When ruthenium impurity at the CSL Σ3 (111)[1$\bar{1}$0] symmetric tilt boundary in face-centred cubic copper (most stable site, one solute atom per 0.66 nm²) is calculated with r2SCAN, the shortest Ru-Cu distance from the solute is 2.55 angstrom, the q$_{Bader}$ of the Ru solute is -0.24 e and the atomic volume of the Ru solute (Voronoi) is 11.8 Å^3.